amorphous 5:1:6 indium-gallium-zinc oxide, H that isn't a hydroxyl's at an O vacancy holding one H (charge 0; with one electron trapped on metals) by LAK on r2SCAN geometries (remark: not checked against measurements; a learned potential made the glass; such forms are almost never the stable ones; most sites may ionize in a larger cell; some sites aren't minima in HSE06; some sites have a separate and much higher structure than the next lower charge's) -> isotropic ¹H hyperfine coupling (mean over 14 sites) 74 MHz, isotropic ¹H hyperfine coupling (lowest of 14 sites) 8.0 MHz, isotropic ¹H hyperfine coupling (highest of 14 sites) 297 MHz, scatter (1σ) of the isotropic ¹H hyperfine coupling (over 14 sites) 74 MHz, isotropic ¹H hyperfine coupling (mean over the 3 sites where it's bonded to 1 In and 1 Zn) 60 MHz, isotropic ¹H hyperfine coupling (mean over the 3 sites where it's bonded to 2 Zn) 58 MHz
amorphous 1:4:1 indium-gallium-zinc oxide, H atom (neighbours Ga at 1.60 Å (which has 3 O), Ga at 2.07 Å (3 O); nearest O at 2.62 and 2.81 Å) at an O vacancy holding one H (charge 0; as H on metal; the missing O was bonded to 2 Ga and 1 Zn; nearest metals Ga at 1.8 Å, Ga at 1.9 Å, Zn at 2.1 Å, Zn at 3.5 Å and In at 3.7 Å) by HSE06 on r2SCAN geometries (remark: not checked against measurements; a learned potential made the glass; it may ionize in a larger cell; this form is never the stable one in HSE06) -> isotropic ¹H hyperfine coupling -22.8 MHz, principal ¹H hyperfine value (smallest in size) 8.2 MHz, principal ¹H hyperfine value (middle in size) -38.3 MHz, principal ¹H hyperfine value (largest in size) -38.5 MHz
amorphous gallium zinc oxide with an atomic Ga:Zn ratio of 5:1, H atom (neighbours Ga at 1.57 Å (which has 4 O); nearest O at 2.45 and 2.49 Å) at an O vacancy with one H 2.9 Å away (charge 0; as H on metal; the missing O was bonded to 3 Ga; the metals nearest to the vacant site are Ga at 1.7 Å, Ga at 1.8 Å, Ga at 2.2 Å, Ga at 3.4 Å and Ga at 3.4 Å) by HSE06 on r2SCAN geometries (remark: not checked against measurements; a learned potential made the glass; this form is never the stable one in HSE06) -> isotropic ¹H hyperfine coupling 11.8 MHz, principal ¹H hyperfine value (smallest in size) 10.6 MHz, principal ¹H hyperfine value (middle in size) 10.7 MHz, principal ¹H hyperfine value (largest in size) 14.0 MHz
amorphous gallium zinc oxide with an atomic Ga:Zn ratio of 1:2, H atom (neighbours Zn at 1.62 Å (which has 2 O), Zn at 1.69 Å (3 O); nearest O at 2.67 and 2.75 Å) at an O vacancy holding one H (charge 0; as H on metal; the missing O was bonded to 1 Ga and 2 Zn; nearest metals Zn at 1.2 Å, Ga at 1.7 Å, Zn at 2.5 Å, Zn at 3.3 Å and Ga at 3.4 Å) by LAK on r2SCAN geometries (remark: not checked against measurements; a learned potential made the glass; it may ionize in a larger cell; this form is never the stable one in HSE06) -> isotropic ¹H hyperfine coupling 205 MHz, principal ¹H hyperfine value (smallest in size) 198 MHz, principal ¹H hyperfine value (middle in size) 200 MHz, principal ¹H hyperfine value (largest in size) 217 MHz
amorphous 5:1:3 indium-gallium-zinc oxide, H that isn't a hydroxyl's at an O vacancy holding one H (charge 0; with one electron trapped on metals) by r2SCAN meta-GGA (remark: not checked against measurements; a learned potential made the glass; such forms are almost never the stable ones; most sites may ionize in a larger cell; some sites aren't minima in HSE06; some sites ionize in HSE06) -> isotropic ¹H hyperfine coupling (mean over 5 sites) 59 MHz, isotropic ¹H hyperfine coupling (lowest of 5 sites) 13 MHz, isotropic ¹H hyperfine coupling (highest of 5 sites) 96 MHz, scatter (1σ) of the isotropic ¹H hyperfine coupling (over 5 sites) 35 MHz
amorphous InGaZnO4, H that isn't a hydroxyl's at an O vacancy holding one H (charge 0; with one electron trapped on metals) by LAK on r2SCAN geometries (remark: not checked against measurements; a learned potential made the glass; such forms are almost never the stable ones; most sites may ionize in a larger cell; some sites aren't minima in HSE06; some sites ionize in HSE06; some sites have a separate and much higher structure than the next lower charge's) -> isotropic ¹H hyperfine coupling (mean over 34 sites) 72 MHz, isotropic ¹H hyperfine coupling (lowest of 34 sites) 3.0 MHz, isotropic ¹H hyperfine coupling (highest of 34 sites) 270 MHz, scatter (1σ) of the isotropic ¹H hyperfine coupling (over 34 sites) 74 MHz, isotropic ¹H hyperfine coupling (mean over the 6 sites where it's bonded to 1 Ga and 1 Zn) 77 MHz
amorphous 10:1:1 indium-gallium-zinc oxide, H atom (neighbours Ga at 1.61 Å (which has 3 O); nearest O at 2.68 and 2.79 Å) at an O vacancy holding one H (charge 0; as H on metal; the missing O was bonded to 2 In and 1 Ga; nearest metals Ga at 2.1 Å, In at 2.4 Å, In at 2.8 Å, In at 3.2 Å and In at 3.5 Å) by HSE06 on r2SCAN geometries (remark: not checked against measurements; a learned potential made the glass; it may ionize in a larger cell; this form is never the stable one in HSE06) -> isotropic ¹H hyperfine coupling 25.1 MHz, principal ¹H hyperfine value (smallest in size) 23.3 MHz, principal ¹H hyperfine value (middle in size) 24.0 MHz, principal ¹H hyperfine value (largest in size) 28.0 MHz
amorphous In-Ga oxide (In:Ga = 1:5), H that isn't a hydroxyl's at an O vacancy holding one H (charge 0; with one electron trapped on metals) by LAK on r2SCAN geometries (remark: not checked against measurements; a learned potential made the glass; such forms are almost never the stable ones; some sites may ionize in a larger cell; some sites aren't minima in HSE06; some sites have a separate and much higher structure than the next lower charge's) -> isotropic ¹H hyperfine coupling (mean over the 9 sites where it's bonded to 1 In and 1 Ga) 38 MHz
amorphous 4:1:1 indium-gallium-zinc oxide, H atom (neighbours Zn at 1.75 Å (which has 4 O), Ga at 1.80 Å (4 O), In at 2.40 Å (4 O); nearest O at 2.52 and 2.55 Å) at an O vacancy with one H 3.5 Å away (charge 0; as H on metal; the missing O was bonded to 2 In, 1 Ga and 1 Zn; the metals nearest to the vacant site are Zn at 1.9 Å, In at 1.9 Å, Zn at 2.7 Å, In at 2.7 Å and In at 3.5 Å) by LAK on r2SCAN geometries (remark: not checked against measurements; a learned potential made the glass; it may ionize in a larger cell; this form is never the stable one in HSE06) -> isotropic ¹H hyperfine coupling 31.6 MHz, principal ¹H hyperfine value (smallest in size) 30.0 MHz, principal ¹H hyperfine value (middle in size) 30.2 MHz, principal ¹H hyperfine value (largest in size) 34.6 MHz
amorphous 1:3:6 indium-gallium-zinc oxide, H atom (neighbours Ga at 1.74 Å (which has 3 O), Zn at 1.81 Å (3 O); nearest O at 2.72 and 2.82 Å) at an O vacancy holding one H (charge 0; as H on metal; the missing O was bonded to 2 Ga and 2 Zn; nearest metals Zn at 2.0 Å, Zn at 2.1 Å, Ga at 2.1 Å, Ga at 2.3 Å and Zn at 3.1 Å) by r2SCAN meta-GGA (remark: not checked against measurements; a learned potential made the glass; this form is never the stable one in HSE06) -> isotropic ¹H hyperfine coupling 53 MHz, principal ¹H hyperfine value (smallest in size) 48.6 MHz, principal ¹H hyperfine value (middle in size) 49.5 MHz, principal ¹H hyperfine value (largest in size) 60.8 MHz